Computed values

Calculations on a Zn atom (bonded to 5 O; to 4 O without the defect; 3.75 Å from the defect) at an O vacancy holding one H (charge -1; as H on metal; the missing O was bonded to 1 In and 3 Zn; nearest metals Zn at 1.7 Å, Zn at 1.9 Å, Zn at 2.6 Å, In at 3.1 Å and Ga at 3.3 Å) in amorphous-phase InGaZnO4 with r²SCAN (remark: such values missed their lab check; a learned potential made the glass; metals trap two of the electrons, and in HSE06 such forms are almost never as stable as charge +1) yield a C_Q(⁶⁷Zn) of -22.7 MHz and an asymmetry parameter of the nuclear quadrupole interaction of 0.14.